Crystal; System; Functional; Remark; Nuclear quadrupole coupling constant C_Q of ¹⁷O [MHz]
amorphous In-Ga-Zn oxide (In:Ga:Zn = 1:1:2); "O atom (bonded to 1 Ga and 2 Zn; 3.74 Å from the defect) at an O vacancy holding two H (charge +2; as one H on metal and a hydroxyl; the missing O was bonded to 1 Ga and 2 Zn; nearest metals Ga at 1.9 Å, Zn at 2.0 Å, Zn at 2.5 Å, Ga at 3.3 Å and Zn at 3.4 Å)"; HSE06 on r²SCAN geometries; "such values missed their lab check; a learned potential made the glass"; 3.09